According to transition-state theory on optB88-vdW//r2SCAN+rVV10, the reaction [C5H7O2]* + Mo(PhEt)2 → [C5H7O2]Mo(PhEt)* + PhEt (Mo(PhEt)2 = bis(ethylbenzene)molybdenum) at a full inhibitor layer of acetylacetone (enol) (bound by Hacac + NH2* → C5H7O2* + NH3; 3.4 per nm²), less one molecule per cell, on a-Si3N4 surface bearing 4.3 NH2 groups and 4.3 NH groups per nm² (1.16 nm² cell, gas at 10 Pa) (remark: not checked against measurements; crowded by its periodic images; from a constrained structure, not a true saddle; its edge-sharing tetrahedra may be unusually reactive; one patch of a glass that a learned potential made; the slab has a lower form; the top may be a constrained point on the way into the layer; with estimated vibrations) has a log10(net TOF / s⁻¹) at 150 °C, without competing reactions of -5.3, a log10(net TOF / s⁻¹) at 250 °C, without competing reactions of -4.8 and a log10(net TOF / s⁻¹) at 350 °C, without competing reactions of -4.5.
At the B2GP-PLYP-D3(BJ)//ωB97X-D3(BJ) level, the dipolar dissociation (DD) channel e⁻ + HfCl4(NH3) → Cl⁻ + [HfCl3(NH3)]⁺ + e⁻ (gas phase) (remark: not checked against measurements) shows a thermodynamic threshold energy at 0 K of 7.52 eV.
At the ωB97M-V//ωB97X-D3(BJ) level, gaseous Co(MeCp)(CO)2 (name: dicarbonyl(methylcyclopentadienyl)cobalt) (remark: spin-contaminated) shows a Co 3d character of the added electron's orbital in the geometry-optimised anion of 60 %, a C 2p character of the added electron's orbital in the geometry-optimised anion of 22 %, a C 2s character of the added electron's orbital in the geometry-optimised anion of 12 %, a fraction of the excess-electron orbital not spanned by the occupied free-atom shells at the anion equilibrium geometry of 4 % and a √⟨r²⟩ of the excess-electron orbital at the anion's equilibrium structure of 1.6 Å.
According to HSE06 (partly with r2SCAN force constants) + T-matrix and Boltzmann transport, Te at the C position in 4H-SiC (space group P63mc) (4H polytype, quasi-cubic (k) C site, neutral, 1e20 defects/cm³, averaged over directions) (remark: the same calculation in r2SCAN missed its lab check; from a small supercell, whose images affect the defect strongly) has a lattice thermal conductivity κL at 200 K of 202 W m-1 K-1, a lattice thermal conductivity κL at 400 K of 111 W m-1 K-1 and a lattice thermal conductivity κL at 600 K of 81.4 W m-1 K-1.